First-principles data

| Formula | Case | Theory | Remark | Result |
|---|---|---|---|---|
| the fcc Ir(111) / 6.9 O atoms per nm² / fcc Ir(111) junction | listed from the bottom up, close-packed rows parallel, the two leads aligned | RPBE | the same calculation in r2SCAN missed its lab check; an idealized interface | interface-stack work of separation, weakest plane 1.78 J/m2 |
| bcc molybdenum (110) junction containing 12.5 fluorine atoms per square nanometre at the interface | listed from the bottom up, close-packed rows parallel | RPBE | the same calculation in r2SCAN missed its lab check; an idealized interface; a small or negative work is unsure; a lower structure may exist | interface-stack work of separation, weakest plane 0.03 J/m2 |
| the (103) twin boundary in monoclinic HfO2 | - | DFT (PBEsol) | not checked against measurements; a lower structure may exist; may depend on the cell's size | work of separation into two free surfaces 2.03 J/m2 |
| Σ9 (111)/(-1-15)[1-10] asymmetric tilt grain boundary in L12 Al3Sc | - | RPBE | not checked against measurements | work of separation into two free surfaces 1.69 J/m2 |
| the Σ55 (756)[11-2] symmetric tilt grain boundary in fcc Al | - | DFT (PBEsol) | not checked against measurements | work of separation into two free surfaces 1.62 J/m2 |
| the Σ3 (112)[1-10] symmetric tilt grain boundary in fcc Ag | - | DFT (PBEsol) | not checked against measurements; a lower structure may exist; the work of separation may be too high; may depend on the cell's size | work of separation into two free surfaces 1.88 J/m2 |
| Σ19 (331) symmetric tilt boundary about [1-10] in RhAl with the CsCl structure | - | RPBE | not checked against measurements | work of separation into two free surfaces 2.30 J/m2 |
| the CsCl-type RuSi(110) / 6.7 Cl atoms per nm² / CsCl-type RuSi(110) junction | listed from the bottom up, close-packed rows parallel | DFT (PBEsol) | the same calculation in r2SCAN missed its lab check; an idealized interface; the parted faces rebuild | interface-stack work of separation, weakest plane 0.82 J/m2 |